orthorhombic Hf1 Ni1 Zn2 in Cmcm, No. 63 by r²SCAN -> plasma frequency 4.45 eV, rms Fermi velocity 5.36 ×10⁵ m/s, resistivity times mean free path 13.9 ×10⁻¹⁶ Ω m², lowest plasma frequency 1.90 eV, highest plasma frequency 5.48 eV, resistivity times mean free path along best axis 9.68 ×10⁻¹⁶ Ω m²
tetragonal Fe1 Rh4 V1 Zn2 in P4/mmm, No. 123 by r²SCAN -> plasma frequency 1.96 eV, rms Fermi velocity 3.13 ×10⁵ m/s, resistivity times mean free path 44.1 ×10⁻¹⁶ Ω m², lowest plasma frequency 1.79 eV, highest plasma frequency 2.03 eV, resistivity times mean free path along best axis 42.3 ×10⁻¹⁶ Ω m²
Y2Pd2Cu3 in C2/m by r²SCAN -> plasma frequency 4.35 eV, rms Fermi velocity 5.06 ×10⁵ m/s, resistivity times mean free path 14.3 ×10⁻¹⁶ Ω m², lowest plasma frequency 3.16 eV, highest plasma frequency 4.95 eV, resistivity times mean free path along best axis 11.3 ×10⁻¹⁶ Ω m²
orthorhombic Al2 Cr1 Ti3 in Cmmm, No. 65 by r²SCAN -> plasma frequency 1.53 eV, rms Fermi velocity 2.28 ×10⁵ m/s, resistivity times mean free path 50.9 ×10⁻¹⁶ Ω m², lowest plasma frequency 1.46 eV, highest plasma frequency 1.59 eV, resistivity times mean free path along best axis 47.4 ×10⁻¹⁶ Ω m²
orthorhombic Fe3 Ni4 Pd1 in Pmma, No. 51 by r²SCAN -> plasma frequency 5.22 eV, rms Fermi velocity 5.23 ×10⁵ m/s, resistivity times mean free path 13.4 ×10⁻¹⁶ Ω m², lowest plasma frequency 5.03 eV, highest plasma frequency 5.52 eV, resistivity times mean free path along best axis 11.2 ×10⁻¹⁶ Ω m²
trigonal C2 Ga2 Ta1 V3 in P3m1, No. 156 by r²SCAN -> plasma frequency 3.86 eV, rms Fermi velocity 3.72 ×10⁵ m/s, resistivity times mean free path 13.3 ×10⁻¹⁶ Ω m², lowest plasma frequency 2.43 eV, highest plasma frequency 4.41 eV, resistivity times mean free path along best axis 10.5 ×10⁻¹⁶ Ω m²
tetragonal Ge6 Rh4 Sc1 in I-42m, No. 121 by r²SCAN -> plasma frequency 2.76 eV, rms Fermi velocity 3.36 ×10⁵ m/s, resistivity times mean free path 25.2 ×10⁻¹⁶ Ω m², lowest plasma frequency 2.18 eV, highest plasma frequency 3.01 eV, resistivity times mean free path along best axis 22.4 ×10⁻¹⁶ Ω m²
monoclinic Ca2 Pt4 Y3 in P21/c, No. 14 by r²SCAN -> plasma frequency 2.40 eV, rms Fermi velocity 3.12 ×10⁵ m/s, resistivity times mean free path 29.0 ×10⁻¹⁶ Ω m², lowest plasma frequency 2.04 eV, highest plasma frequency 2.57 eV, resistivity times mean free path along best axis 24.8 ×10⁻¹⁶ Ω m²
Pd2CuAg in R3m by r²SCAN -> plasma frequency 6.26 eV, rms Fermi velocity 6.69 ×10⁵ m/s, resistivity times mean free path 9.25 ×10⁻¹⁶ Ω m², lowest plasma frequency 5.47 eV, highest plasma frequency 6.62 eV, resistivity times mean free path along best axis 7.80 ×10⁻¹⁶ Ω m²
cubic Mn2 Ru1 in Fd-3m, No. 227 by r²SCAN -> plasma frequency 1.92 eV, rms Fermi velocity 1.27 ×10⁵ m/s, resistivity times mean free path 19.5 ×10⁻¹⁶ Ω m²
orthorhombic Au5 Ca6 P1 in Immm, No. 71 by r²SCAN -> plasma frequency 3.68 eV, rms Fermi velocity 5.43 ×10⁵ m/s, resistivity times mean free path 21.5 ×10⁻¹⁶ Ω m², lowest plasma frequency 2.74 eV, highest plasma frequency 4.34 eV, resistivity times mean free path along best axis 16.8 ×10⁻¹⁶ Ω m²
tetragonal Pd1 Rh2 Sn1 in I4/mmm, No. 139 by r²SCAN -> plasma frequency 4.73 eV, rms Fermi velocity 3.27 ×10⁵ m/s, resistivity times mean free path 8.80 ×10⁻¹⁶ Ω m², lowest plasma frequency 4.28 eV, highest plasma frequency 5.53 eV, resistivity times mean free path along best axis 7.32 ×10⁻¹⁶ Ω m²
tetragonal In2 Mg5 Zn1 in I4/mmm, No. 139 by r²SCAN -> plasma frequency 7.54 eV, rms Fermi velocity 11.5 ×10⁵ m/s, resistivity times mean free path 10.4 ×10⁻¹⁶ Ω m², lowest plasma frequency 6.52 eV, highest plasma frequency 8.01 eV, resistivity times mean free path along best axis 9.42 ×10⁻¹⁶ Ω m²
trigonal B2 Na3 O6 Sr1 in P-3m1, No. 164 by r²SCAN -> plasma frequency 1.22 eV, rms Fermi velocity 1.49 ×10⁵ m/s, resistivity times mean free path 51.1 ×10⁻¹⁶ Ω m², lowest plasma frequency 0.24 eV, highest plasma frequency 1.49 eV, resistivity times mean free path along best axis 34.5 ×10⁻¹⁶ Ω m²
hexagonal Ru2 Sc1 in P63/mmc, No. 194 by r²SCAN -> plasma frequency 4.01 eV, rms Fermi velocity 3.15 ×10⁵ m/s, resistivity times mean free path 10.3 ×10⁻¹⁶ Ω m², lowest plasma frequency 3.51 eV, highest plasma frequency 4.85 eV, resistivity times mean free path along best axis 6.59 ×10⁻¹⁶ Ω m²
monoclinic Fe1 N6 Ti5 in C2/m, No. 12 by r²SCAN -> plasma frequency 4.51 eV, rms Fermi velocity 4.34 ×10⁵ m/s, resistivity times mean free path 11.3 ×10⁻¹⁶ Ω m², lowest plasma frequency 3.73 eV, highest plasma frequency 4.98 eV, resistivity times mean free path along best axis 9.18 ×10⁻¹⁶ Ω m²
tetragonal La2 Pd1 Pt3 Sn4 in P-4m2, No. 115 by r²SCAN -> plasma frequency 4.24 eV, rms Fermi velocity 5.55 ×10⁵ m/s, resistivity times mean free path 15.9 ×10⁻¹⁶ Ω m², lowest plasma frequency 2.71 eV, highest plasma frequency 4.83 eV, resistivity times mean free path along best axis 12.6 ×10⁻¹⁶ Ω m²
rhombohedral C1 Hf2 Zn2 in R-3m, No. 166 by r²SCAN -> plasma frequency 3.51 eV, rms Fermi velocity 5.23 ×10⁵ m/s, resistivity times mean free path 22.1 ×10⁻¹⁶ Ω m², lowest plasma frequency 2.35 eV, highest plasma frequency 3.96 eV, resistivity times mean free path along best axis 17.9 ×10⁻¹⁶ Ω m²
hexagonal Ir1 Sr1 in P63/mmc, No. 194 by r²SCAN+rVV10 -> plasma frequency 3.17 eV, rms Fermi velocity 4.16 ×10⁵ m/s, resistivity times mean free path 22.0 ×10⁻¹⁶ Ω m², lowest plasma frequency 0.99 eV, highest plasma frequency 3.82 eV, resistivity times mean free path along best axis 15.2 ×10⁻¹⁶ Ω m²
AgCu2Se3 in Cc by r²SCAN -> plasma frequency 3.64 eV, rms Fermi velocity 3.65 ×10⁵ m/s, resistivity times mean free path 14.8 ×10⁻¹⁶ Ω m², lowest plasma frequency 3.48 eV, highest plasma frequency 3.90 eV, resistivity times mean free path along best axis 13.3 ×10⁻¹⁶ Ω m²
orthorhombic As2 La1 Pd1 in Cmcm, No. 63 by r²SCAN -> plasma frequency 4.61 eV, rms Fermi velocity 6.55 ×10⁵ m/s, resistivity times mean free path 16.9 ×10⁻¹⁶ Ω m², lowest plasma frequency 2.26 eV, highest plasma frequency 6.51 eV, resistivity times mean free path along best axis 9.42 ×10⁻¹⁶ Ω m²
orthorhombic Ni2 Sc1 Zn10 in Cmcm, No. 63 by r²SCAN -> plasma frequency 4.09 eV, rms Fermi velocity 4.75 ×10⁵ m/s, resistivity times mean free path 15.2 ×10⁻¹⁶ Ω m², lowest plasma frequency 3.76 eV, highest plasma frequency 4.33 eV, resistivity times mean free path along best axis 14.6 ×10⁻¹⁶ Ω m²
monoclinic Ba6 Bi1 Br3 Se2 in C2/m, No. 12 by r²SCAN+rVV10 -> plasma frequency 2.95 eV, rms Fermi velocity 5.90 ×10⁵ m/s, resistivity times mean free path 34.3 ×10⁻¹⁶ Ω m², lowest plasma frequency 2.85 eV, highest plasma frequency 3.03 eV, resistivity times mean free path along best axis 33.2 ×10⁻¹⁶ Ω m²
monoclinic Mo2 Ti3 V4 in C2/m, No. 12 by r²SCAN -> plasma frequency 3.16 eV, rms Fermi velocity 2.31 ×10⁵ m/s, resistivity times mean free path 12.4 ×10⁻¹⁶ Ω m², lowest plasma frequency 2.40 eV, highest plasma frequency 4.27 eV, resistivity times mean free path along best axis 6.94 ×10⁻¹⁶ Ω m²